Simulation summary

We ran HISS on Hg_Zr in monoclinic zirconium(IV) oxide in P21/c (spin state with total moment 0 μB for defect charge +2 and 1 μB for defect charge +1) (remark: such values missed their lab check) and found that its relaxation energy in charge state +2, from the equilibrium geometry of charge state +1 is 1.16 eV, its Huang–Rhys factor for lattice relaxation after the charge-state change +1 → +2, evaluated in charge state +2 is 30, its effective vibrational energy ħΩ of the charge +2 state along the +2/+1 configuration coordinate is 33 meV, its relaxation energy in charge state +1, from the equilibrium geometry of charge state +2 is 1.31 eV, its Huang–Rhys factor for lattice relaxation after the charge-state change +2 → +1, evaluated in charge state +1 is 40 and its effective vibrational energy ħΩ of the charge +1 state along the +2/+1 configuration coordinate is 28 meV.
We ran rev-vdW-DF2 on CCHCHC adsorbed on Rh(111) precovered with 3.0 I per nm² (1.01 nm² cell) (remark: this method missed its lab check on clean surfaces) and found that its formation energy referenced to gas-phase CH4 and H2 is 4.16 eV and its ΔE_ads relative to the clean surface (positive = weaker adsorption) is 0.19 eV.
When the magnesium–bromine neutral-atom pair in isolation (lowest state found, referenced to the free atoms) is calculated with scalar-relativistic MP2 (remark: not checked against measurements), the interaction energy at a separation of 1.2 Å is 35.79 eV, the interaction energy at a separation of 1.3 Å is 24.23 eV, the interaction energy at a separation of 1.4 Å is 15.76 eV, the interaction energy at a separation of 1.5 Å is 9.612 eV, the interaction energy at a separation of 1.6 Å is 5.246 eV and the interaction energy at a separation of 1.8 Å is 0.151 eV.
When the band of the bend of SiH bonded to two Ge and Si (2 modes per cell) at the reacting site before the step Si-H* + MoO2Cl2 → Si-MoO2Cl* + HCl on hydrogen-terminated Si0.5Ge0.5(100) (2×1 reconstruction, one hydrogen atom at each end of every dimer) (1.2 nm² surface cell) is calculated with rev-vdW-DF2 (remark: not checked against measurements; one random arrangement of the alloy), the IR intensity per cell with the field normal to the surface is 0.2 km/mol.
We ran rev-vdW-DF2 on a single silver solute atom on a substitutional site 2.1 Å below the (0001) surface of ruthenium and found that its perpendicular height of silver measured from the outermost atoms of the clean surface is -2.07 Å, its Δr(Ag) relative to the lattice site is 0.01 Å, its shortest d(Ag–Ru) is 2.68 Å, its partial charge on Ag from Bader analysis is -0.10 e and its largest shift in a host atom's position is 0.09 Å.
When an O atom (bonded to 2 Ga and 1 Zn; 2.87 Å from the defect) at an O vacancy holding one H (charge +1; as H on metal; the missing O was bonded to 1 Ga and 3 Zn; nearest metals Zn at 1.7 Å, Zn at 1.9 Å, Zn at 2.1 Å, Ga at 2.7 Å and In at 3.5 Å) in amorphous oxide with a metal composition of In:Ga:Zn = 1:2:1 is calculated with HSE06 on r²SCAN geometries (remark: such values missed their lab check; a learned potential made the glass), the ¹⁷O C_Q is 5.54 MHz.
When wurtzite GaN alloyed with Lu at 16.7% of the cation sites (no applied stress, one SQS realization with cell contents Ga40Lu8N48) is calculated with DFT (LDA) (remark: not checked against measurements), the lattice constant a is 3.238 Å and the c-axis length is 5.190 Å.
When an O atom (in OH; bonded to H, and to Si and Ti of the surface; donating an H bond to O) of reacted H2O2 (split into OH (on Ti) and OH (on Si and Ti)) on bare C54-TiSi2(001) (coverage 0.64 per nm²) is calculated with r²SCAN+rVV10 (remark: the thin slab distorts; the surface is metastable, as it has a lower form; other products may be lower), the interatomic distance between bonded O and H atoms is 0.99 Å, the oxygen–silicon bond distance to the surface is 1.73 Å, the oxygen–titanium bond distance to the surface is 2.17 Å, the r(H···O) as hydrogen-bond donor is 1.78 Å and the Δz above the uppermost heavy atom of the adsorbate-free surface is 1.1 Å.
When the surface reaction Al(CH3)3(ads) + CuCl(ads) → Al(CH3)3Cl(ads) + Cu(ads) on Al-terminated θ-CuAl2(001) is calculated with r²SCAN+rVV10//rev-vdW-DF2 (remark: this method puts whole depositions too far uphill; the surface itself rearranges), the reaction energy at infinite separation of the adsorbed species is 0.11 eV.
We ran r²SCAN-D4//ωB97X-D3(BJ) on the gas-phase dissociation SnMe2Br → SnMeBr + CH3 (remark: not checked against measurements) and found that its energy required to break the bond at T = 0 K is 1.32 eV.
We ran ωB97M-V/SMD//B3LYP-D4 on the aqueous cleavage of the Si-H bond of Si(SiH3)3-H (a cluster model of silicon) by two HF (3 additional explicit water molecules, 1 M preassociated etchant, direct pathway without adduct formation) (remark: this method missed its lab check) and found that its E_elec(RC) rel. to isolated reactants is -21.8 kJ mol⁻¹, its electronic energy of the transition state relative to the separated reactants (Si-F forms, Si-H breaks and 5 H transfers) is 50.8 kJ/mol and its electronic energy ΔE of the product complex referenced to the free reactants is -52.0 kJ mol⁻¹.
We ran DFT-r2SCAN on the Sb_Si–V_Si center in diamond cubic elemental silicon (spin-polarized, total moment 1 μB at charge state 0 and 0 μB at charge state -1, not the lowest-energy structure but a metastable one at charge state 0) (remark: the spin is unsure; may be a broken-symmetry spin state; it has rearranged away from the named sites; a lower electronic state was found; one vibration describes it poorly; such values missed their lab check) and found that its Huang–Rhys factor for lattice relaxation after the charge-state change -1 → 0, evaluated in charge state 0 is 16, its effective vibrational energy ħΩ of the charge 0 state along the 0/-1 configuration coordinate is 9 meV, its Huang–Rhys factor for lattice relaxation after the charge-state change 0 → -1, evaluated in charge state -1 is 26, its effective vibrational energy ħΩ of the charge -1 state along the 0/-1 configuration coordinate is 15 meV and its free-to-bound emission linewidth at 0 K (hole capture in charge state -1) is 0.03 eV.